GeSi5N8 (Pm) by PBE+D3(BJ) -> calculated band gap 3.9 eV
SSeW, atomically thin sheet, +0.8% biaxial strain in its plane by GGA-PBEsol (remark: doubtful) -> electron affinity 4.1 eV
monoclinic ordered NiGe₀.₁₂₅Si₀.₈₇₅ (Cm, No. 8), -1.5% biaxial strain in the (001) plane by DFT-LDA -> density of states within about 0.4 eV of the Fermi level 0.274 states/eV per atom
hexagonal Al₃Ga₃La₂Pd₄ (P6/mmm, No. 191) by PET-OMat-S (machine-learned potential) -> energy of formation -0.8 eV/atom